Simulation summary

r2SCAN predicts that the N_O-Sr_Hf complex in HfO2 (Pca21) (charge +1, at a 3-fold site of O, C1 symmetry, local vibrational mode: the only one) (remark: the structure may be metastable in r2SCAN) has a KE(defect N)/KE(mode) of 0.66, a modal KE fraction (O neighbour, 1.47 Å from defect N) of 0.20 and a modal KE fraction (O neighbour, 1.48 Å from defect N) of 0.13.
r2SCAN+rVV10 predicts that a C atom (in C4H11N2Sb; bonded to 2 H and N) of the adsorbed product of the step O-Sb(NMe2)2* + H → O-Sb(NMe2)(NMeCH2)* + H2 (earlier: Sb(NMe2)3 binds at O-H and loses NMe2 as HNMe2) on hydroxylated α-cristobalite SiO2(101) (single silanols, 4.9 OH/nm²) (coverage 0.61 per nm²) (remark: the product may have lower forms) has an interatomic distance between bonded C and H atoms of 1.08 Å, an interatomic distance between bonded C and N atoms of 1.36 Å and a height relative to the topmost heavy atom of the surface before adsorption of 1.5 Å.